DFT results

Task: estimate the SCAN result for Mo5As4 (I4/m, no. 87).
Answer: density of states N(E) averaged over approximately EF ± 0.2 eV 0.422 states/eV per atom